First-principles data

- In2AsSb in Pmc21, (110) surface, 7.7 Å film: DFT-HSE06 EA 3.76 eV
- MgNi4As2 in P42/mnm, (0 0 1) surface plane, 3.7 Å film: DFT-PBEsol work function φ 4.55 eV
- L12 titanium trialuminide, Na on the Ti site (Na_{Ti}), 1 in 8: TM near-Fermi-level density of states (DOS, window half-width ≈ 0.4 eV) 0.479 states/eV per atom
- BaScTe3 in C2/m, (110) surface, 11.0 Å film: DFT-HSE06 computed lowest direct bandgap 1.857 eV
- Ni2Sn3 in P63/mmc, (0001) surface, 18.5 Å film: DFT-r2SCAN near-Fermi-level density of states (DOS, window half-width ≈ 0.2 eV) 0.431 states/eV per atom
- CuGe2As3 in Imm2, (010) surface, 5.9 Å film: DFT-PBEsol work function φ 4.84 eV
- MgY2HfO6 in R3, P on the O site (P_{O}) (site 1 of 2), 1 in 24: DD-RSH-CAM (remark: doubtful) computed maximum bandgap in the neighbourhood of the Fermi energy 3.091 eV
- Mg2Al3GaO8 in R-3m: DFT-PBEsol ε(0) 8.7
- Zr8C5N3 in R-3m: DFT-HSE06 formation energy -1.39 eV per atom
- K2NaScF6 in I4/m, (100) surface, 11.9 Å film: r2SCAN+D3(BJ) surface energy 0.81 J m-2
- CdInAlSe4 in I-4, Cl substituting for Se, 1 in 20: DFT (LDA) (remark: doubtful) net spin magnetization integrated over the cell 0.275 Bohr magnetons, maximum site-projected spin moment 0.067 Bohr magnetons
- Pb3Sn3SeTe5 in P2/m, In substituting for Pb (next to 6 Te), 1 in 6: DFT (LDA) substitutional energy 0.21 eV
- Ga3PAs2 in Cc: DFT-r2SCAN formation energy -0.48 eV per atom
- Sc3BiTe2 in I4/mmm, (110) surface, 5.8 Å film: TM work function φ 3.74 eV
- HfTi3C2N2 in P4/mmm, neutral Ti monovacancy (V_{Ti}) (next to 2 C and 4 N), 32-atom cell, from the pure elements: DFT-r2SCAN defect formation energy 4.80 eV
- Heusler MnCo2Ge, Al on the Mn site (Al_{Mn}), 1 in 8: DFT-PBEsol length of lattice vector a 5.656 angstrom, average distance from the dopant site to its 8 nearest neighbors 2.439 angstrom, relative change in mean atomic volume 0.130 %
- MgZn3Se3Te in R3m: optB86b-vdW computed band gap E_g 0.63 eV
- Ni2InSn2, thin (100)-oriented layer, about 9 Å thick ({100} on the underlying tetragonal axes), with Bi for the outermost Sn: DFT-PBEsol work function φ 4.11 eV
- Co4As3PS4 in Cm: PET-OMat-S (machine-learned potential) bulk modulus 135 GPa
- W2N3 in Cm, neutral N vacancy (site 2 of 4), 30-atom cell, W-rich: DFT-r2SCAN defect formation energy 1.82 eV
- Mn3Fe4 in R3, Ru substituting for Fe (site 2 of 2), 1 in 20: PBEsol+DMFT maximum long-time d-shell magnetic moment in the paramagnetic phase 3.239 Bohr magnetons, largest equal-time local magnetic moment of any d shell 3.487 Bohr magnetons
- PdCrO4 in I41md, Mo substituting for Cr, 1 in 4: DFT-PBEsol near-Fermi-level density of states (DOS, window half-width ≈ 0.4 eV) 0.478 states/eV per atom, spin polarization around the Fermi energy 34.98 %, net spin magnetization integrated over the cell 6.434 Bohr magnetons, maximum site-projected spin moment 1.720 Bohr magnetons
- dicopper oxide in Cmcm, (1 1 0) surface plane, 13.1 Å film: r2SCAN+rVV10 surface energy 0.71 J m-2
- Mg2Pd5Al in Pbam, (1 0 0) surface plane, 8.1 Å film: HISS work function φ 4.08 eV